DFT results

compound & space group & system & functional & remark & surface energy σ [J/m2] \\
\hline
Sc3PtZn3Si2 & P-62m & (10-10) surface, 16.9 Å film & HSE06 & doubtful: it includes the strain energy of another functional's geometry & 1.63 \\
(100)-oriented MnCo5Ga2 surface & #139 & 6.0 Å thick film & HSE06 & doubtful: it includes the strain energy of another functional's geometry & 1.47 \\
(11-20)-oriented Ru4RhNi surface & #156 & 8.0 Å thick film & PET-OMat-S (machine-learned potential) & - & 2.87 \\
(110)-oriented RbCl2F surface & #123 & 8.4 Å thick film & PET-MAD-S 1.6 (machine-learned potential) & - & 0.13 \\
(11-20)-oriented MgTi2C surface & #166 & 9.2 Å thick film & r2SCAN & - & 2.25 \\
(100)-oriented ScNbPt2Sn2 surface & #31 & 8.8 Å thick film & PET-OMat-S+D3(BJ) (machine-learned potential) & - & 1.99 \\
(100)-oriented TiIr2Ga surface & #139 & 6.1 Å thick film & r2SCAN & - & 2.63 \\
(100)-oriented Ba5RhAu2 surface & #55 & 9.0 Å thick film & HISS & doubtful: it includes the strain energy of another functional's geometry & 0.22 \\